Simulation summary

hexagonal MoSSe in P-6m2; PBE+D3(BJ); mean atomic volume: 18.4 Å^3/atom
RuNiBi2 in P-3m1; MACE-MPA-0 (machine-learned potential); mean atomic volume: 20.2 Å^3/atom
Zr2Pd3AlCl2 in I-4m2, at 1.5 GPa; PBE+D3(BJ); mean atomic volume: 19.4 Å^3/atom
tetragonal Sr2TiNbO6 in P4/mmm, +3% isotropic strain within the (001) plane; MACE-MPA-0 (machine-learned potential); mean atomic volume: 13.5 Å^3/atom
tetragonal Ag2AlGaTe4 in I-4; DFT-PBEsol; mean atomic volume: 29.9 Å^3/atom
monoclinic NbW3O8 in Cm; DFT-PBEsol; mean atomic volume: 12.3 Å^3/atom
MgZnO2 in R-3m, -1.5% biaxial strain in the (0001) plane; DFT (r2SCAN); mean atomic volume: 9.3 Å^3/atom
tetragonal Ba2MnReSb4 in I-4m2, +0.75% [110] uniaxial strain; DFT-PBE; mean atomic volume: 29.5 Å^3/atom